Within r2SCAN, Cl substituting for Se (site 1 of 4) in Ag2CdSnSe4 (space group Pm) (25% Cl) is found to have a unit-cell parameter a of 6.688 Å, a lattice parameter b of 4.865 Å, a lattice constant c of 6.843 Å, a doped-site bond distance d_avg, averaged over the 4 nearest neighbours of 2.804 Å and a ΔV_atom/V_atom of -1.583 %.
Within HSE06, a Cu substitutional on Au (Cu_Au) (14-fold site) in monoclinic Au8Ni4Ca (space group C2/m) (1 in every 16 substituted) is found to have a density of states within about 0.4 eV of the Fermi energy of 0.403 states/eV per atom.
orthorhombic Al6Rh3W2Nb (space group Cmmm) was studied in r2SCAN, where its density of states within about 0.4 eV of the Fermi energy equals 0.462 states/eV per atom, its G_Hill equals 77.14 GPa, its VRH Young's modulus equals 203.8 GPa, its ΔE_mix vs. P4/mmm NbRhAl2 and P4/mmm WRhAl2 equals -6.445 meV per atom, its ν_VRH equals 0.321 and its aggregate compressional wave velocity V_P equals 5.738 km/s.
Within SevenNet-0 (machine-learned potential), orthorhombic BiIn2Se2S2 (space group Imma) is found to have a Θ_D (elastic) of 140.3 K.
Within BLYP, trigonal NiPt2Co3Si3 (space group P3m1) is found to have a density of states within about 0.4 eV of the Fermi energy of 0.753 states/eV per atom.
Within r2SCAN, hexagonal Ni7Fe (space group P-6m2) is found to have a density of states within about 0.4 eV of the Fermi energy of 1.164 states/eV per atom, a degree of spin polarisation around E_F of -75.12 % and a largest local spin magnetic moment μ_spin of 2.799 μ_B.
monoclinic Pd3Pt4Ir (space group C2/m) was studied in HSE06, where its density of states within about 0.4 eV of the Fermi energy equals 1.057 states/eV per atom.
Within r2SCAN, monoclinic Al6NiCoPt2 (space group Pm) is found to have a density of states within about 0.4 eV of the Fermi energy of 0.332 states/eV per atom and a ΔE_mix vs. P21/m PtNiAl3 and P21/m PtCoAl3 of -4.963 meV per atom.
A film, in (010) orientation, of CoIr (approximately 8 Å in thickness, {0001}-oriented in the parent hexagonal frame, platinum in place of the outermost cobalt) was studied in BEEF-vdW, where its density of states within about 0.2 eV of the Fermi energy equals 1.254 states/eV per atom, its degree of spin polarisation around E_F equals -0.50 % and its largest local spin magnetic moment μ_spin equals 1.433 μ_B.
Within PBEsol, orthorhombic NiPt5Ge3 (space group Amm2) (remark: without LO-TO splitting) is found to have a highest Γ-point phonon frequency of 267 1/cm.
Within r2SCAN, a Fe substitutional on Ni (Fe_Ni) (site 2 of 2) in hexagonal SnZnNi6 (space group P-6m2) (1 in every 18 substituted) is found to have a unit-cell parameter a of 5.143 Å, a lattice constant c of 4.138 Å, a doped-site bond distance d_avg, averaged over the 12 nearest neighbours of 2.561 Å and a ΔV_atom/V_atom of 0.745 %.
The (110) surface of Sc5PdGa4 (space group P4/mmm) (4.7 Å film) was studied in PBEsol, where its γ_surf equals 1.38 J/m^2.
Within r2SCAN, a neutral vacant S site (Va_S) (site 2 of 5) in triclinic Sn3TiS5Se3 (space group P1) (24-atom supercell, elemental reference states) (remark: doubtful: it includes the strain energy of another functional's geometry) is found to have a ΔE_f of 1.40 eV.
Within PBEsol, the orthorhombic GaLuO3(001) surface (10.3 Å thick) is found to have an electron affinity (EA) of 3.64 eV.
monoclinic Ba4GeBr4 (space group C2/m) was studied in GAM (remark: doubtful: it includes the strain energy of another functional's geometry), where its heat of formation equals -1.52 eV per atom.
A Br substitutional on Zn (Br_Zn) (site 1 of 2) in β-ZnP2 (1 in every 16 substituted) was studied in r2SCAN+rVV10, where its substitution energy equals 3.24 eV.
Within optB86b-vdW, an In substitutional on Ga (In_Ga) in hexagonal GaAu2Mg (space group P63/mmc) (1 in every 8 substituted) (remark: doubtful: it includes the strain energy of another functional's geometry) is found to have a substitution energy of 0.28 eV.
A Re substitutional on Nb (Re_Nb) (5-fold site) in tetragonal Nb4N3 (1 in every 20 substituted) was studied in r2SCAN+SOC (remark: doubtful: it includes the strain energy of another functional's geometry), where its substitution energy equals 2.94 eV.
the monoclinic AuLaO3(100) surface (space group P21/m) (3.8 Å thick) was studied in HSE06, where its calculated minimum vertical band gap equals 3.337 eV.
Within PBEsol, Zr substituting for Hf in Hf2PdCu (space group P4/mmm) (1 in 16) is found to have a density of states within about 0.4 eV of the Fermi energy of 0.900 states/eV per atom.
A neutral Sb-on-S antisite in SbSBr (space group C2/m) (36-atom cell) was studied in LDA, where its net magnetic moment of the simulation cell (spin only) equals 0.989 μ_B and its largest local spin magnetic moment μ_spin equals 0.327 μ_B.
Within r2SCAN, an Au substitutional on Mg (Au_Mg) in tetragonal InZn2Rh4Mg (space group P4/mmm) (1 in every 4 substituted) is found to have a substitution energy of 1.59 eV.
Within r2SCAN, the orthorhombic AlIrO4(100) surface (space group Cmmm) (9.3 Å thick) is found to have a γ_surf of 2.57 J/m^2.
the tetragonal Mo5Ta3(100) surface (space group I4/mmm) (4.5 Å thick) was studied in r2SCAN, where its WF equals 4.54 eV.
Within r2SCAN+rVV10, the (100) surface of Ca2PtO4 (space group Pbam) (8.6 Å film) is found to have an electron affinity (EA) of 3.85 eV.
Within PBEsol, a neutral Y vacancy in CaY2Cu2Al7 (space group C2/m) (36-atom cell) is found to have a density of states within about 0.4 eV of the Fermi energy of 0.401 states/eV per atom.
Substitutional W (W_Pd) in fcc Pd (1 in every 27 substituted) was studied in r2SCAN+SOC, where its substitution energy equals -1.28 eV.
The (110) surface of GeTe (space group P4/m) (13.8 Å film) was studied in r2SCAN, where its valence band maximum below the vacuum level equals 4.48 eV.
the orthorhombic In2Au8Ge(001) surface (space group Immm) (11.8 Å thick) was studied in PBEsol, where its calculated band-gap energy equals 0.00 eV.
orthorhombic Pt3PdCoFe5 (space group Pmm2) was studied in PBEsol+DMFT, where its calculated band-gap energy equals 0.00 eV.
the monoclinic Nb2Mg2O7(010) surface (space group C2/m) (8.7 Å thick) was studied in r2SCAN, where its γ_surf equals 0.77 J/m^2.
Within PBEsol, the hexagonal Hf2CBi(11-20) surface (space group P63/mmc) (6.8 Å thick) is found to have a WF of 4.02 eV.